DFT results

Formula, Symmetry, Theory, Remark, Calculated electronic band gap [eV]
NbAgBa3S6, "R-3c, No. 167", HSE06 hybrid DFT, -, 1.44
C18H28CoN14O2S2, "P-1, No. 2", r²SCAN+rVV10, -, 1.50
Pd3La3Sb4, "I-43d, No. 220", HSE06 hybrid DFT, -, 0.00
neodymium disulfide, "P2_1/c, No. 14", HSE06 hybrid DFT, 4f levels left out, 1.08
Rb2GeCl2F4, C2/m, HSE06 hybrid DFT, -, 6.18
Au3AgBa, "Cmcm, No. 63", HSE06 hybrid DFT, -, 0.00
SnZn2Pt5, "Pbam, No. 55", HSE06 hybrid DFT, -, 0.00
SnPtGd, "P-62m, No. 189", r2SCAN meta-GGA, -, 0.00
InPd2F8, "C2/m, No. 12", HSE06 hybrid DFT, -, 0.00
SrMgSn2Cl8, P2/m, HSE06 hybrid DFT, -, 3.81
PdGeSe3, C2/m, HSE06 hybrid DFT, -, 1.64
MnYBaSe4, "P-1, No. 2", HSE06 hybrid DFT, -, 0.96